DFT results

| formula | case | theory | remark | molecular adsorption energy (negative if bound) [eV] |
|---|---|---|---|---|
| methyl-terminated amorphous SiO2 with residual OH (2.8 Si-CH3 and 1.4 OH per nm²), a model of SiOCH | FC6H4NH2 adsorbed, 1.45 nm² cell | ωB97M-V//r2SCAN+rVV10 | not checked against measurements; one patch of a glass that a learned potential made; the slab may have a lower form | -0.99 |
| bare Cu(111) slab | isopropanol adsorbed, 0.88 nm² cell | optB88-vdW//r2SCAN+rVV10 | not checked against measurements | -0.60 |